Calculated properties

At the ωB97M-V//ωB97X-D3(BJ) level, gaseous ScH(NEtMe)2 (name: bis(ethylmethylamido)hydridoscandium) shows an energy of the rearranged cation relative to the cation at the neutral geometry of -0.69 eV.

According to G0W0 from r2SCAN + r2SCAN relaxation energies, Pd_Zn in ordered inverse spinel Zn2SnO4 (P4_122) (Wyckoff 4a site, 6-fold coordinated by O, mean neighbour distance 2.13 Å) (remark: less sure for a partly filled d or f shell; the host's gap may be too narrow; not converged with the cell's size; not checked against measurements) has a (+2/+1) defect level above the top of the valence band of 1.91 eV.

At the rev-vdW-DF2 level, SiH3CH3 adsorbed on Si-terminated CoSi2(111) precovered with 3.4 acac per nm² (1.49 nm² cell, acac: acetylacetonate) (remark: the surface itself rearranges; the layer has a lower arrangement that the search missed) shows an adsorbate net charge from Bader charge analysis of 0.00 e, a ΔΦ_ads of -0.09 eV and a maximum harmonic vibrational wavenumber of the adsorbate of 3024 cm^-1.

According to r2SCAN + T-matrix and Boltzmann transport, Ti on In's site in wurtzite InN (P63mc) (charge +1, no free-carrier scattering, 1e20 defects/cm³, averaged over directions) (remark: this method missed its lab check on dopants that give free carriers; the defect's scattering is probably a little low) has a LTC at 300 K with a 20 nm boundary MFP of 9.93 W/m-K, a LTC at 300 K with a 100 nm boundary MFP of 21.9 W/m-K and a LTC at 300 K with a 1000 nm boundary MFP of 42.8 W/m-K.

According to optB88-vdW on rev-vdW-DF2 geometries, an ordered monolayer of the phosphonic acid C10H6F17O3P (R-PO(OH)2 → RPO3H* + H*, R = 1H,1H,2H,2H-perfluorodecyl, H* on a surface anion) on bare hexagonal La2O3(0001) (3.74 molecules per nm², 2 per cell) (remark: not checked against measurements; protons moved, so the layer isn't quite the equation's product; includes a rearrangement of the surface) has a SAM formation energy per molecule vs the unfunctionalized surface and gas-phase precursor (negative if exothermic) of -4.67 eV.

According to optB88-vdW on rev-vdW-DF2 geometries, an ordered monolayer of the carboxylic acid C5H10O2 (R-COOH → RCOO* + H*, R = butyl, H* on a surface anion) on clean α-Al2O3(1-102) surface (surface density 4.11 molecules per nm², 1 in each cell) (remark: this kind of calculation missed its lab check; such changes were mostly too negative) has a surface-dipole contribution to the work function change on coating (vacuum-level step, no band bending) of -1.47 eV.

According to DFT (r2SCAN), F interstitial at the In-core 90° Shockley partial dislocation in InP (F-43m) (Burgers vector 1/6⟨112⟩, line along ⟨110⟩, glide plane (111), core structure: glide set, with the double-period reconstruction, one defect per 16.7 Å of line) (remark: this method missed its lab check in Si; includes the potential of a charged line, which depends on the cell) has an Eb to the dislocation (Eb > 0 attractive), EF − E_VBM = 0.54 eV of 1.49 eV and an Eb to the dislocation (Eb > 0 attractive), EF − E_VBM = 1.03 eV of 0.51 eV.

At the PBE0-D3(BJ)//ωB97X-D3(BJ) level, the gas-phase abstraction Pt(MeCp)(CH3)3 + Br → Pt(MeCp)(CH2)(CH3)2 + HBr (remark: the same calculation in ωB97M-V missed its lab check on transition metals' reaction enthalpies) shows a ΔH of reaction at 298 K of 44.5 kJ/mol.

According to HSE06 on r2SCAN geometries, an O atom (bonded to 4 In; to 3 In without the defect; 3.74 Å from the defect) at an O vacancy holding one H (charge -1; as H on metal; the missing O was bonded to 1 In and 3 Ga; nearest metals Ga at 1.4 Å, Ga at 2.0 Å, Ga at 2.3 Å, In at 3.1 Å and Ga at 3.3 Å) in amorphous In-Ga oxide (In:Ga = 1:2) (remark: such values missed their lab check; a learned potential made the glass; metals trap two of the electrons, and in HSE06 such forms are almost never as stable as charge +1) has a ¹⁷O QCC (C_Q) of -3.97 MHz.

According to DFT (PBEsol), Mg randomly substituted for Al in RhAl (Pm-3m) (Al-site fraction 12%, overall site fraction 6.1/100) has a DOS at EF of 0.13 states/(eV atom).

At the LAK on r2SCAN geometries level, an O atom (bonded to 2 Ga and 1 Zn; 3.67 Å from the defect) at an O vacancy (charge +2; the missing O was bonded to 2 Ga and 1 Zn; nearest metals Zn at 2.2 Å, Ga at 2.9 Å, Ga at 3.4 Å, Ga at 3.4 Å and Zn at 3.4 Å) in non-crystalline Ga-Zn oxide of metal composition Ga:Zn = 2:1 (remark: such values missed their lab check; a learned potential made the glass; includes a lasting rearrangement of the glass) shows a ¹⁷O QCC (C_Q) of 4.87 MHz.

According to transition-state theory with Eckart tunneling on PBE0-D3(BJ)//ωB97X-D3(BJ), NbBr5 + Si2Cl6 → Nb(SiCl3)Br4 + SiBrCl3 (silylation, gas phase) (remark: not checked against measurements) has a log10 k_HPL at 100 °C (k in cm³/molecule/s) of -39.7, a log10 k_HPL at 200 °C (k in cm³/molecule/s) of -34.7, a log10 k_HPL at 300 °C (k in cm³/molecule/s) of -31.5 and a log10 k_HPL at 400 °C (k in cm³/molecule/s) of -29.1.

At the RPBE//r2SCAN+rVV10 level, the etch step (*O)SnF3 + H2O(g) → *OH + SnF3(OH)(g) (H2O breaking the last Sn-O back bond; once the site has reacted with 2 HF; Sn in place of the reacting Si atom; the site also has a dative bond to *OH) on low-cristobalite SiO2(101) carrying 4.9 single silanol (≡Si–OH) sites per nm² (cell area 1.63 nm²) (remark: not checked against measurements) shows an adsorption energy of the pre-reaction complex (negative if exothermic) of -0.62 eV and an energy of the separated products relative to the separated reactants for the best site found of 0.02 eV.

According to PBEsol ΔSCF on r2SCAN+rVV10 geometries, an Al atom (bonded to C and 2 Cl, and to 3 Cu of the surface) of intact adsorbed AlMeCl2 on bare Cu(111) (coverage 1.14 per nm²) (remark: its lab check passed, but had no case like this; its calibration, in a metal, may not carry over) has an EB(Al 2p3/2) (EF = 0, calibrated to one experimental line) of 73.25 eV.

At the r2SCAN ΔSCF on HSE06 geometries level, an In atom (bonded to 3 O at 2.08 to 2.15 Å and 1 N at 2.17 Å; bonded to the added N; 6.0 Å into the amorphous InGa3Zn2O8 from the other interface) at N on O's site with added H (charge 0; 4.9 Å into the amorphous InGa3Zn2O8 from the interface) in a stack of amorphous HfO2 on an amorphous InGa3Zn2O8 substrate (remark: atoms' shifts narrowly missed their lab check; one small model of the interface; includes a wider rearrangement of the stack) shows an In 3d chemical shift relative to the same atom in the absence of the defect of -0.16 eV.

According to ωB97X-D3(BJ), the gas-phase reaction Hf(MeCp)2(CH3)2 + SiH(NH2)3 → HfH(MeCp)(CH3)2 + Si(NH2)3(cyclo[C(CH3)CHCHCHCH]) (second reactant: a molecular model of a hydride on nitride; surface modeled: silicon nitride) has a reacting Si-H bond distance in reactant 2 of 1.49 Å, a Si-H Mayer BO (reacting bond, reactant 2) of 0.95 and a Si Hirshfeld charge (reactant 2) of 0.42 e.

According to hybrid DFT (HSE06), hydrogen interstitial near the interface between orthorhombic HfO2(100) and amorphous SiO2 (z = 1.9 Å into a-SiO2 (z = 0 at interface 1), nearest bonded atoms 1 O at q = +1 and 1 Si at q = -1) (remark: one site in one model; its depth differs with its charge; this method missed its lab check) has a thermodynamic transition level (+1/-1) with respect to the valence band maximum of orthorhombic HfO2 of 4.13 eV, a depth of the (+1/-1) trap level below the conduction band edge of orthorhombic HfO2 of 1.90 eV, a (+1/-1) charge transition level above the a-SiO2 VBM of 4.66 eV and a (+1/-1) charge transition level below the CBM of amorphous SiO2 of 2.81 eV.

At the harmonic transition-state theory on rev-vdW-DF2 level, SiH4(ads) → SiH3(ads) + H(ads) on Si-terminated TaSi2(10-12), CH3-precovered at 7.9 nm⁻² (supercell area of 1.53 nm²) (remark: this method missed its lab check on clean surfaces' barriers; the layer has a lower arrangement that the search missed; the surface itself rearranges; the layer rearranges into a higher form than its reference, and a lower one may exist; any barrier to entering the layer is left out) shows a log10 of the reactive uptake coefficient at 300 °C, excluding site blocking by the layer of 0.0.

According to HISS, the C_Si-Cl_C complex in 4H-SiC (at the hexagonal C site and the quasi-cubic Si site, total magnetic moment 0 μB (charge +3) and 1 μB (charge +2), metastable state of charge +2) (remark: this method missed its lab check) has a (+3/+2) defect level above the top of the valence band of 1.14 eV and a (+3/+2) defect level below the bottom of the conduction band of 2.54 eV.

At the PBEsol on rescaled r2SCAN geometries level, Cl bound to the O vacancy in IrO2 (P4_2/mnm) (Cl coordinated by 3 Ir and 5 O, vacancy formation energy included, Cl referenced to Cl2 gas and removed O to elemental O) (remark: not checked against measurements) shows an E_sol (no ZPE) of 3.11 eV and a ΔE_sol (with r2SCAN ZPE correction) of 3.16 eV.

According to HISS, Sn on In's site near the interface of amorphous HfO2 on amorphous In3GaZn2O8 (4.0 Å into the amorphous In3GaZn2O8 from interface 2, at a site bonded to 5 O) (remark: one site in one model; shallow levels aren't counted) has a charge state stable throughout the band gap of amorphous In3GaZn2O8 of 1 e.

At the HSE06 ΔSCF level, a Si atom (bonded to 3 O at 1.61 to 1.66 Å and 1 Ga at 2.52 Å; 2.1 Å from the defect's centre; 1.1 Å into the amorphous SiO2 from the interface) at an N vacancy (charge -1; 0.6 Å into the GaN from the interface) in a stack of SiO2 on GaN(1-100) (remark: atoms' shifts narrowly missed their lab check; one small model of the interface; the frozen core made Si's shifts 12% too large in test molecules) shows a ΔBE(Si 2p) vs. the interior mean of defect-free amorphous SiO2 of -2.45 eV.

At the DFT (r2SCAN) level, CdTe (F-43m) (sheared along [100] on (001), cell otherwise free to relax) shows a shortest Cd–Te bond length at peak stress among bonds present in the unstrained crystal of 2.84 Å and a d_max(Cd–Te) at peak stress over pairs that are neighbors at zero strain of 2.92 Å.

According to r2SCAN molecular dynamics, the recoil ejection of AlO from the surface of initially clean Al(111) with 7.3 O atoms added per nm² (recoil of 11.66 eV along the outward normal given to the entire AlO group with the ligands it shares with neighbours, 8 Al–Al, 1 Al–O and 2 O–Al bonds to the surface, Al 0.70 Å beneath the top atom, cell area 0.83 nm², 0 K, one trajectory, leaving fragment counted as the kicked atoms and ligands that stayed on, excluding any that detached) has a restoring force on the departing fragment at 7.49 fs of 2.96 eV/Å, a restoring force on the departing fragment at 15.02 fs of 3.25 eV/Å, a restoring force on the departing fragment at 22.64 fs of 3.57 eV/Å, a restoring force on the departing fragment at 32.08 fs of 3.32 eV/Å, a restoring force on the departing fragment at 43.81 fs of 2.78 eV/Å and a restoring force on the departing fragment at 56.53 fs of 2.73 eV/Å.

At the DFT (r2SCAN) level, P substituting for Ti at the coincidence interface of C54 TiSi2(001) with Ru(0001) (one solute atom per 0.79 nm², matched at 1:3 surface cells, rotated by 29.9°, Ru strained by 2% and 1.4%, with a the shortest axis and c the longest) (remark: not checked against measurements; an idealized interface, with no sites tried inside the Ru; the conductor would break within itself first) shows a surface segregation energy of the solute from a substitutional site in bulk TiSi2 to the Ru fracture surface, negative when segregation is favorable of -5.39 eV.

According to RPBE-D3//r2SCAN+rVV10, CoCp2 adsorbed on bare β-Ga2O3(010) (associative (non-dissociative) adsorption at 0.73 nm⁻²) (remark: not checked against measurements; the surface is metastable, as it has a lower form; at best metastable, as a reacted form is lower in r2SCAN+rVV10) has an adsorption energy E_ads (negative = exothermic) of -1.32 eV.

At the PBEsol on r2SCAN geometries level, Rh diffusion via vacancies in Ni3Si (Pm-3m) (replacing nickel, with a nickel-site vacancy as its partner) (remark: the same calculation in r2SCAN missed its lab check; an upper bound) shows an activation energy for diffusion with a frozen-in vacancy concentration of 1.12 eV.

At the DD-PBE0 on HSE06 geometries level, Co on Sn's site in rutile SnO2 (P42/mnm) (charge +1, spin 1, about C2v symmetry, nucleus: Co with 6 O at 1.81 to 1.99 Å, part of the defect and with the most spin) (remark: the ground state is unsure) shows a local spin population from Voronoi analysis of 0.992 electrons.

According to rev-vdW-DF2//r2SCAN+rVV10, the reaction NH2* + H2S → SH* + NH3 (surface group's replacement) on amorphous Si3N4 with 4.3 NH2 and 4.3 NH per nm² (1.16 nm² cell) (remark: not checked against measurements; a higher saddle may lie on the way; its edge-sharing tetrahedra may be unusually reactive; one patch of a glass that a learned potential made; the by-product is still bonded) has a backward activation energy from the adsorbed product complex of 0.19 eV.

According to TASK on r2SCAN+rVV10 geometries, the Ru/o-HfO2/Ru stack in short circuit ((111)-oriented Pca2_1 film, (0001)-oriented metal) (6 cation planes thick, hcp Ru strained to fit the film, abrupt single-domain model, polarization counted from cubic fluorite, with 1/2 O removed for each outermost cation at its top interface, polarized away from the top interface) (remark: not checked against measurements) has an n-type Schottky barrier shift at the top interface with respect to the stoichiometric case of -0.21 eV.

At the transition-state theory on r2SCAN+rVV10 level, the reaction Mg-O + NH3 → Mg-NH2 + H-O of one molecule with one Mg-O bond in CaMgSi2O6 (amorphous) (at one 2.19 Å bond picked as typical, with the attacked Mg bonded to 6 O, and the leaving O to 1 Si, 2 Mg and 1 Ca at angles of 93°, 113° and 138° to the bond) (remark: not checked against measurements; a learned potential made the glass; other bonds change too; the search is unsure in glasses with a metal; includes the molecule's move from another atom, where it may react more easily; no tunnelling or back reaction) shows a log10 of the first-order rate constant in s⁻¹ at 400 °C for a molecule adjacent to the bond of -1.4 and a log10 of the first-order rate constant in s⁻¹ at 900 °C for a molecule adjacent to the bond of 4.3.

According to optB86b-vdW on r2SCAN geometries, Ga diffusion via vacancies in HfN (Fm-3m) (replacing nitrogen, with a nitrogen-site vacancy as its partner) (remark: not checked against measurements) has an impurity–vacancy binding energy (positive if attractive) of 0.24 eV.